{"compound": "NaNiO2", "space_group": "P2_1/c", "system": "+3% shear strain between [100] and [010]", "method": "GAM", "net spin moment [Bohr magnetons per atom]": 0.25}
{"compound": "CuSiSO2", "space_group": "Pmc21", "system": "at 4 GPa", "method": "AM05+U+SOC", "remark": "doubtful", "net spin moment [Bohr magnetons per atom]": 0.08}
{"compound": "SrNi4O8", "space_group": "R-3m", "method": "r²SCAN+rVV10", "net spin moment [Bohr magnetons per atom]": 0.15}
{"compound": "WCr5", "space_group": "Cmmm", "method": "DFT (r2SCAN)", "remark": "doubtful", "net spin moment [Bohr magnetons per atom]": 0.02}
{"compound": "MoNi", "space_group": "P4/mmm", "system": "on the lattice of MoIr", "method": "HISS", "remark": "doubtful", "net spin moment [Bohr magnetons per atom]": 0.44}
{"compound": "MnGa4", "space_group": "Im-3m", "system": "-1% biaxial strain in the (111) plane", "method": "DFT (r2SCAN)", "net spin moment [Bohr magnetons per atom]": 0.00}
{"compound": "ScPtCo4", "space_group": "F-43m", "method": "DFT (r2SCAN)", "net spin moment [Bohr magnetons per atom]": 1.15}
{"compound": "antiperovskite Mn4N", "space_group": "Pm-3m", "system": "at 3 GPa", "method": "PBEsol+SOC", "net spin moment [Bohr magnetons per atom]": 2.25, "observed": "Mn4N (ε, Pm-3m) at ambient pressure: saturation moment per atom = 0.234 μB (77 K)"}
{"compound": "Ba2TiMnO6", "space_group": "Fm-3m", "system": "on the lattice of Ba2ZrMnO6", "method": "hybrid DFT (HSE06)", "net spin moment [Bohr magnetons per atom]": 0.30}
{"compound": "CrAu5", "space_group": "Cmmm", "method": "HSEsol", "net spin moment [Bohr magnetons per atom]": 0.00}
{"compound": "Ti3CoRh2", "space_group": "P4/mmm", "method": "rev-vdW-DF2+SOC", "net spin moment [Bohr magnetons per atom]": 0.09}
{"compound": "TiFe2Ga", "space_group": "Fm-3m", "method": "DFT (LDA)", "net spin moment [Bohr magnetons per atom]": 0.21}
{"compound": "MnGa", "space_group": "P2_13", "system": "at 10 GPa", "method": "DFT (LDA)", "net spin moment [Bohr magnetons per atom]": 1.01}
{"compound": "LiFeBr4", "space_group": "Cmmm", "method": "WC", "net spin moment [Bohr magnetons per atom]": 0.00}
{"compound": "ZnCo3Ge2", "space_group": "P6/mmm", "method": "r²SCAN+rVV10", "net spin moment [Bohr magnetons per atom]": 0.36}
{"compound": "FeRh2In", "space_group": "R-3m", "system": "-1% biaxial strain in the (0001) plane", "method": "DFT (r2SCAN)", "remark": "not the ground state", "net spin moment [Bohr magnetons per atom]": 0.00}